Computed values

gas-phase reaction Ir(C5Me5)(CO)2 → Ir(CO)2 + C5Me5
functional: a collision-limit estimate on ωB97M(2)//PBE0-D3(BJ)
remark: not checked against measurements; far from the other functionals; spin-orbit coupling is treated only roughly
log10 of an upper bound on the high-pressure rate constant in s⁻¹ at 200 °C: -27.4
log10 of an upper bound on the high-pressure rate constant in s⁻¹ at 300 °C: -19.2
log10 of an upper bound on the high-pressure rate constant in s⁻¹ at 400 °C: -13.4

bcc-Mo(110)/B1-ZrN(001)/bcc-Mo(110) trilayer with 4 atomic layers of ZrN, listed from the bottom up, matched at 6:4:6 surface cells, strained by up to 2%, each crystal's close-packed rows turned from the last one's by 11° then 11°
functional: r²SCAN
remark: this method missed its lab check; an idealized interface
interfacial adhesion energy of the top Mo on ZrN: 2.39 J/m2

isolated neutral Se–Rh atom pair, lowest electronic state found, spin-unrestricted
functional: scalar-relativistic PBE0
remark: unlike r2SCAN's
net number of unpaired electrons at 1.5 Å: 3
net number of unpaired electrons at 1.6 Å: 3

bare (110)-oriented tungsten surface, ordered monolayer of the sulfonic acid C12H26O3S (R-SO3H → RSO3* + ½ H2, R = dodecyl), 4.72 molecules per nm², 1 per cell
functional: optB88-vdW on rev-vdW-DF2 geometries
remark: not checked against measurements
reaction energy per molecule relative to the uncoated surface and gas-phase molecules (negative = favorable): -3.93 eV

gas-phase dissociative electron attachment e⁻ + Zr(MeCp)2 → Zr(MeCp)⁻ + MeCp
functional: B2GP-PLYP-D3(BJ)//ωB97X-D3(BJ)
remark: not checked against measurements
thermochemical threshold at 0 K: 4.39 eV

polar orthorhombic (Pca21) Hf0.5Zr0.5O2 with Sc on 6.25% of the cation sites, compensating vacancies on 1.56% of the O sites and uncompensated vacancies on 1.56% of the O sites, stress-free, one quasi-random Hf15Zr15Sc2O62 cell
functional: r²SCAN+rVV10
Sc effective coordination number: 6.2
mean bond length around Sc: 2.136 Å
Hf effective coordination number: 6.6
mean bond length around Hf: 2.127 Å
Zr effective coordination number: 6.5
mean bond length around Zr: 2.139 Å

CHCHCHCCCHO(ads) → CCHCHCCCHO(ads) + H(ads) on the Ir(211) surface
functional: harmonic transition-state theory on optB88-vdW//rev-vdW-DF2
remark: the same calculation in rev-vdW-DF2 missed its lab check on barriers
log₁₀ of the forward rate constant kf (s⁻¹) at 200 °C: 8.3
log₁₀ of the forward rate constant kf (s⁻¹) at 300 °C: 9.2
log₁₀ of the forward rate constant kf (s⁻¹) at 400 °C: 9.9
log10 of the site-normalized backward rate constant in s⁻¹ at unit coverages, 300 °C: 6.5

a free-standing (010) film of 6 cation layers cut from monoclinic (P21/c) Hf0.5Zr0.5O2, Hf and Zr in alternate planes, with 4 H2O taken up on each face per 27 Å² cell
functional: PBEsol on r²SCAN+rVV10 geometries
remark: the same calculation in r2SCAN+rVV10 missed its lab check
specific surface energy (mean of both faces, relative to the crystal and free H2O at 0 K): -1.12 J/m2
mean H2O uptake energy per molecule, relative to the adsorbate-free film (negative if downhill): -1.042 eV

titanium palladium germanide (TiPdGe) in Pnma, no. 62, r2SCAN structure, axes b < a < c
functional: r²SCAN with spin–orbit coupling + Boltzmann transport with a constant mean free path
remark: not checked against measurements; its Fermi surface is small, so slight doping could change this greatly
[ρ(B) − ρ(0)]/ρ(0) (orbital, B ⊥ J, mean of three axes, Bλ = 100 T nm): 6.2 %
[ρ(B) − ρ(0)]/ρ(0) (orbital, B ⊥ J, mean of three axes, Bλ = 1000 T nm): 210 %
orbital magnetoresistance with field parallel to current (average of three axes, B times mean free path = 100 T nm): 0.84 %
orbital magnetoresistance with field parallel to current (average of three axes, B times mean free path = 1000 T nm): 12 %

wurtzite GaN, V_Ga, charge -1, spin 1, about Cs symmetry, nucleus: Ga with 4 N at 1.92 to 1.95 Å, 1.93 Å from the atom with the most spin, mean of 2 alike
functional: HSE
remark: the sign means little, as η is near 1
⁶⁹Ga quadrupole coupling constant: -10.2 MHz
η: 0.96

amorphous SiO2 surface bearing 4.1 OH groups per nm², MoCl5 adsorbed on a full inhibitor layer of dichlorodimethylsilane (bound by SiMe2Cl2 + H* → SiC2H6Cl* + HCl; 2.8 per nm²), 1.45 nm² cell, gas at 10 Pa
functional: transition-state theory on HSE06-D3(BJ)//r²SCAN+rVV10
remark: not checked against measurements; one patch of a glass that a learned potential made; the slab has a lower form; with estimated vibrations
log10 of the equilibrium fractional coverage by the intact molecule at 400 °C, ignoring reactions: -8.7

Ru(0001), with a quarter layer of O in hcp hollows (2×2), N atom (bonded to 2 C and Zr, and to Ru of the surface) of intact adsorbed ZrCp(NMe2)3, coverage 0.99 per nm²
functional: PBEsol ΔSCF on r²SCAN+rVV10 geometries
remark: its lab check passed, but had no case like this
N 1s core-level binding energy (CLBE, Fermi-level reference, aligned to one measured peak): 398.17 eV

the reaction MoO(EtCp)* → Mo(EtCp)* + O* on Mo(110)
functional: RPBE//rev-vdW-DF2
remark: this method puts whole depositions too far uphill
surface reaction energy ΔE, each adsorbate in its own cell: 0.25 eV

β-Si3N4(0001) with 6.0 surface NH2 and 6.0 surface NH species per square nanometre, reaction N-H* + Hf(NEtMe)4 → N-Hf(NEtMe)3* + HNEtMe (first ligand exchange), 1.50 nm² cell
functional: HSE06-D3(BJ)//r²SCAN+rVV10
remark: not checked against measurements
E_ads of the unreacted molecule (negative = bound): -1.04 eV
reaction energy with both reactants and products at infinite separation: -0.78 eV
reaction energy for the lowest-energy site found, between separated reactants and separated products: -0.83 eV
ΔE_rxn from the separated reactants to the adsorbed products, prior to desorption: -0.55 eV

niobium nitride (Nb2N) in P-31m, no. 162, vacancy-mediated migration of copper, on Nb's site, paired with a vacancy of Nb
functional: RPBE on r²SCAN geometries
remark: the same calculation in r2SCAN missed its lab check
diffusion activation energy at constant vacancy concentration: 2.54 eV

aqueous In-O scission with HF as the etching species (In(OH)2(H2O)-OIn(OH)2(H2O) cluster for In2O3), 3 further explicit waters, etchant at 1 mol/L, a path on which the metal first binds the new group
functional: ωB97M-V/SMD//B3LYP-D4
remark: this method missed its lab check; the metal has fewer neighbors than in many solids, so may react far more easily than its film; the metal may hold too few waters; ωB97M-V's barriers on metals are below measured ones; forms with a further bridge, which can be much lower, were left out
gas-phase electronic component of the free-energy barrier at 25 °C: 74.2 kJ mol⁻¹
continuum solvation component of the Gibbs free energy barrier at 25 °C: -21.3 kJ mol⁻¹
ZPE correction to the activation free energy at 25 °C: 3.3 kJ mol⁻¹
thermal enthalpy component of the free energy barrier at 25 °C: -3.1 kJ mol⁻¹
entropy correction (-TΔS) to the Gibbs activation energy at 25 °C: 5.1 kJ mol⁻¹

clean 2×1-reconstructed Si(001) surface with one Sn atom at the nearest like surface site to which the reaction site is not bonded, reaction SiH4(g) → SiH3* + H* (dissociative adsorption) at the two atoms of one dimer (bare Si and bare Si), 2.36 nm² cell
functional: HSE06-D3(BJ)//r²SCAN+rVV10
remark: r2SCAN+rVV10 missed its lab check on barriers
surface reaction barrier from the adsorbed reactant, E_act: 0.27 eV
ETS relative to separated reactants: -0.20 eV
backward reaction barrier: 2.07 eV
overall barrier height, largest energy difference between any state and a later, higher one: 0.27 eV

scission of C2H5* into C2H4* and H* on Si-terminated MnP-type RhSi(011) (cell axes ordered b < a < c)
functional: harmonic transition-state theory on RPBE//rev-vdW-DF2
log₁₀ of the forward rate constant kf (s⁻¹) at 200 °C: -2.3
log₁₀ of the forward rate constant kf (s⁻¹) at 300 °C: 0.3
log₁₀ of the forward rate constant kf (s⁻¹) at 400 °C: 2.1
log10 of the site-normalized backward rate constant in s⁻¹ at unit coverages, 300 °C: 5.9

YF3(010) surface, reaction Y(HCOO)* + 2 F* → Y vacancy + YF2(HCOO)(g) at a top Y atom (originally bonded to 8 F), 1.66 nm² cell
functional: HSE06-D3(BJ)//r²SCAN+rVV10
remark: not checked against measurements
energy to desorb the etch product: 5.66 eV

interstitial O in amorphous In-Ga-Zn oxide (In:Ga:Zn = 3:1:1), charge -2, as an oxide ion, with O bonded to Ga at 1.98 Å, Zn at 2.16 Å, In at 2.19 Å, In at 2.29 Å
functional: r²SCAN
remark: a learned potential made the glass
highest harmonic wavenumber of the defect with the host atoms frozen: 462 cm^-1
Bader charge q_Bader of that O: -1.29 e

Mg-Ag-Cd compound MgAg2Cd in Fm-3m, no. 225, r2SCAN structure
functional: r²SCAN with spin–orbit coupling + Boltzmann transport with a constant mean free path
remark: the same calculation in r2SCAN missed its lab check
ordinary low-field Hall coefficient RH at 295 K (negative for electrons): 0.599 ×10⁻¹⁰ m³/C

gaseous GaCl2(OPh), name: dichloro(phenoxo)gallium
functional: ωB97M-V//ωB97X-D3(BJ)
energy change on structural relaxation of the cation after vertical ionization: -0.48 eV
E(anion//anion) − E(anion//neutral): -1.54 eV

Cu-Hf-In compound Cu2HfIn in Fm-3m, no. 225, r2SCAN structure
functional: HSE06 + Boltzmann transport with a constant relaxation time
remark: the same calculation in r2SCAN missed its lab check on Hall coefficients for a constant mean free path
ordinary low-field Hall coefficient RH at 295 K (negative for electrons): -2.25 ×10⁻¹⁰ m³/C

2H-MoS2, C_S–C_S center, 2H polytype, at the measured lattice, charge 0, atom: Mo with 2 C at 2.02 to 2.03 Å and 4 S at 2.40 Å, 2.0 Å from the defect
functional: PBEsol ΔSCF on r²SCAN geometries
remark: such values missed their lab check, which had only other elements
ΔEB(Mo 3d) relative to the perfect crystal: -0.40 eV

Hf0.5Zr0.5O2 (polar orthorhombic Pca2₁) doped with Al on 6.25% of the cation sublattice and charge-balanced by vacancies on 1.56% of O sites, clamped to the polar phase's (111) plane at -1% biaxial strain, in its own lowest orientation, one quasi-random Hf15Zr15Al2O63 cell
functional: r²SCAN+rVV10
remark: not checked against measurements
energy difference from the polar Pca2_1 film, E − E_film(Pca2_1): 0.0 meV per formula unit

amorphous mixed oxide of indium, gallium and zinc in the atomic proportions 2:3:1, O atom (bonded to 2 In and 1 Ga; 3.89 Å from the defect) at an O vacancy (charge +2; the missing O was bonded to 2 In, 1 Ga and 1 Zn; nearest metals Ga at 1.7 Å, Zn at 2.1 Å, In at 2.4 Å, In at 2.5 Å and In at 3.5 Å)
functional: HSE06 on r²SCAN geometries
remark: such values missed their lab check; a learned potential made the glass; includes a lasting rearrangement of the glass
¹⁷O quadrupole coupling constant (C_Q): 5.07 MHz

the gas-phase reaction Ru(C2H5)Cp(CO) + Si(OH)(NH2)3 → RuH(OSi(NH2)3)(C2H5)Cp(CO), second reactant: a molecular model of a silanol on nitride; surface modeled: silicon nitride
functional: ωB97X-D3(BJ)
remark: a species has a lower, rearranged form
d(H–O) of the broken bond in the product: 2.26 Å
product Mayer bond order for the broken hydrogen–oxygen bond: 0.00
r(Ru–H) for the bond formed in the product: 1.57 Å
BO_Mayer(Ru–H) of the new bond in the product: 0.75
r(Ru–O) for the bond formed in the product: 2.04 Å
BO_Mayer(Ru–O) of the new bond in the product: 0.62

Y-substituted wurtzite GaN (8.33% cation-site substitution), stress-free, one quasi-random Ga44Y4N48 cell, single domain
functional: HSE
remark: the same calculation in r2SCAN+rVV10 missed its lab check
piezoelectric coefficient d33: 4.7 pm/V
piezoelectric coefficient d31: -2.2 pm/V
piezoelectric coefficient d15: -3.4 pm/V
clamped-film piezoelectric coefficient d33,f along c: 3.33 pm/V

amorphous mixed oxide of indium, gallium and zinc in the atomic proportions 4:2:3, O atom (bonded to 2 In and 1 Ga; 3.62 Å from the defect) at interstitial H (charge +1; as a hydroxyl; nearest metals Zn at 2.2 Å, Zn at 2.6 Å, In at 2.6 Å, In at 2.7 Å and In at 2.8 Å)
functional: r²SCAN
remark: such values missed their lab check; a learned potential made the glass
¹⁷O quadrupole coupling constant (C_Q): 6.01 MHz
quadrupole asymmetry parameter η: 0.40

commensurately strained Al0.5Ga0.5N epilayer on GaN(0001), interface 1, the Ga face, (0001), of GaN against Al0.5Ga0.5N
functional: HSE
remark: the alloy is an ordered stand-in; not checked against measurements
conduction band offset (CBM of Al0.5Ga0.5N less that of GaN): 0.58 eV

interstitial hydrogen in amorphous indium gallium zinc oxide (In:Ga:Zn = 5:1:3), charge +1, as a hydroxyl whose O is bonded to Ga at 1.87 Å, In at 2.18 Å, with the next O 1.67 Å from H
functional: r²SCAN
remark: a learned potential made the glass; this method's wavenumbers just missed their lab check
harmonic O–H stretch wavenumber: 3236 cm^-1
interatomic distance of the O–H bond: 0.990 Å
q_Bader(H): 0.63 e

COS on clean CoSi2(111) with a Si-Co-Si trilayer termination, coverage 0.91 per nm², intact
functional: r²SCAN+rVV10
remark: at best metastable, as a reacted form is lower in r2SCAN+rVV10
adsorbate charge state from Bader charge analysis (net charge, electron gain negative): -1.34 e
work function change upon adsorption: -0.10 eV